Simulation summary

Q: What does HSE06 on r2SCAN geometries give for an O atom (bonded to 2 In and 2 Zn; 2.63 Å from the defect) at an O vacancy holding two H (charge +2; as one H on metal and a hydroxyl; the missing O was bonded to 3 In and 1 Zn; nearest metals In at 2.1 Å, In at 2.1 Å, Zn at 2.5 Å, In at 2.6 Å and Zn at 3.2 Å) in amorphous In-Ga-Zn-O (In:Ga:Zn = 2:1:3) (remark: such values missed their lab check; a learned potential made the glass)?
A: The quadrupole coupling C_Q of ¹⁷O is -2.65 MHz.

Q: What does LAK on r2SCAN geometries give for an O atom (bonded to 2 In, 1 Ga and 1 Zn; 3.22 Å from the defect) at an O vacancy (charge 0; the missing O was bonded to 3 In; nearest metals In at 1.9 Å, In at 1.9 Å, In at 2.3 Å, Zn at 3.5 Å and Zn at 3.5 Å) in amorphous In-Ga-Zn-O (In:Ga:Zn = 3:1:2) (remark: such values missed their lab check; a learned potential made the glass; the sign means little, as η is near 1)?
A: The quadrupole coupling C_Q of ¹⁷O is 1.71 MHz.

Task: estimate the HSE06 on r2SCAN geometries result for an O atom (bonded to 3 In and 1 Zn; 2.40 Å from the defect) at interstitial H (charge -1; as H on metal; nearest metals In at 1.8 Å, In at 2.0 Å, Zn at 2.5 Å, Zn at 2.7 Å and In at 2.9 Å) in amorphous In-Ga-Zn-O (In:Ga:Zn = 5:1:3) (remark: such values missed their lab check; a learned potential made the glass; usually not the lowest form at this charge).
Answer: quadrupole coupling C_Q of ¹⁷O -2.73 MHz

Task: estimate the HSE06 on r2SCAN geometries result for an O atom (bonded to 3 Ga at 1.82 to 1.93 Å) (the higher in coupling of 2 such) in Ga2O3 in the amorphous state (sample 8, generated by quenching, no defect introduced) (remark: such values missed their lab check; a learned potential made the glass).
Answer: quadrupole coupling C_Q of ¹⁷O 6.15 MHz